First-principles data

[DFT-PBEsol] PtHg2GaPb2 (space group R-3m), (11-20) surface, 4.7 Å film: density of states within about 0.2 eV of the Fermi level = 0.542 states/eV per atom
[DFT-PBE] L10 PtFe, (110)-oriented surface, 7.6 Å slab: density of states within about 0.2 eV of the Fermi level = 1.089 states/eV per atom, spin polarisation near the Fermi level = -49.41 %, largest spin moment on one atom = 3.087 μB
[DFT-PBEsol] Re2N (space group P63/mmc), (10-10)-oriented surface, 7.4 Å slab: density of states within about 0.2 eV of the Fermi level = 0.648 states/eV per atom
[DFT (r2SCAN)] YRh2Si2 (space group I4/mmm): density of states within about 0.2 eV of the Fermi level = 0.411 states/eV per atom
[DFT (r2SCAN)] B20 AlPt, (001)-oriented surface, 9.7 Å slab: density of states within about 0.2 eV of the Fermi level = 0.278 states/eV per atom
[BLYP] rock-salt scandium bismuthide, (001)-oriented surface, 14.9 Å slab: density of states within about 0.2 eV of the Fermi level = 0.166 states/eV per atom
[DFT-PBEsol] tantalum mononitride, (11-20)-oriented slab, approximately 10 Å thick, with Mo on the outermost Ta sites: density of states within about 0.2 eV of the Fermi level = 0.456 states/eV per atom
[WC] WGeSi (space group I4mm), (100)-oriented surface, 6.6 Å slab: density of states within about 0.2 eV of the Fermi level = 0.756 states/eV per atom
[optB86b-vdW] IrPtGeSi (space group Pmc21), (010)-oriented surface, 18.2 Å slab: density of states within about 0.2 eV of the Fermi level = 0.189 states/eV per atom
[revPBE+D3(BJ)] Si2CGe (space group R3m), (11-20) surface, 5.3 Å film: density of states within about 0.2 eV of the Fermi level = 0.485 states/eV per atom
[DFT-PBEsol] 4H-Ag (space group P63/mmc), (10-10) surface, 7.4 Å film: density of states within about 0.2 eV of the Fermi level = 0.267 states/eV per atom
[DFT-PBE] TiNbRu2 (space group P4/mmm), (110)-oriented surface, 6.5 Å slab (remark: doubtful): density of states within about 0.2 eV of the Fermi level = 0.771 states/eV per atom
[DFT-PBEsol] Ni2GeSi (space group P21/m), (001) surface, 5.7 Å film: density of states within about 0.2 eV of the Fermi level = 0.510 states/eV per atom
[DFT-PBE] RuNi, (110)-oriented slab, roughly 9 Å in thickness, corresponding to a {100} face of the cubic parent: density of states within about 0.2 eV of the Fermi level = 1.601 states/eV per atom
[DFT (LDA)] SnPbGe2 (space group R3m): density of states within about 0.2 eV of the Fermi level = 0.068 states/eV per atom
[DFT-PBEsol] W2Re (space group Fmmm), (001)-oriented surface, 6.6 Å slab: density of states within about 0.2 eV of the Fermi level = 1.004 states/eV per atom
[DFT-PBE] PtCu4 (space group Immm), (001)-oriented surface, 13.2 Å slab: density of states within about 0.2 eV of the Fermi level = 0.414 states/eV per atom
[WC] Rh3Si2 (space group P-3m1), (0001)-oriented surface, 15.1 Å slab: density of states within about 0.2 eV of the Fermi level = 0.447 states/eV per atom
[RPBE] rock-salt TaC (space group Fm-3m), (001) surface, 13.4 Å film: density of states within about 0.2 eV of the Fermi level = 0.281 states/eV per atom
[DFT-PBEsol] PdNiGe2 (space group Pmc21), (010)-oriented surface, 12.0 Å slab: density of states within about 0.2 eV of the Fermi level = 0.483 states/eV per atom
[DFT (LDA)] barium disilicide (space group P6/mmm), (11-20)-oriented surface, 8.1 Å slab: density of states within about 0.2 eV of the Fermi level = 0.300 states/eV per atom
[DFT (r2SCAN)] ordered FeGe0.5Si0.5 (space group P21), (100)-oriented surface, 13.7 Å slab: density of states within about 0.2 eV of the Fermi level = 0.659 states/eV per atom, spin polarisation near the Fermi level = -49.28 %, largest spin moment on one atom = 2.535 μB
[DFT-PBE] PtSeTe (space group P3m1): density of states within about 0.2 eV of the Fermi level = 0.323 states/eV per atom, mean Fermi velocity = 5.157 10⁵ m/s
[DFT-PBE] MoC (space group F-43m): density of states within about 0.2 eV of the Fermi level = 0.596 states/eV per atom, mean Fermi velocity = 3.825 10⁵ m/s